DFT results

Q: What does mBEEF give for InZr4O2S [P-6m2] (remark: doubtful: it includes the strain energy of another functional's geometry)?
A: The enthalpy of formation is -1.71 eV per atom.

Q: What does vdW-DF2 give for Cd3Zn2SSe4 [Imm2] (biaxially strained by +1.5% in the (001) plane)?
A: The lowest optical-branch frequency at the BZ center (negative for an imaginary mode) is 34.36 cm⁻¹.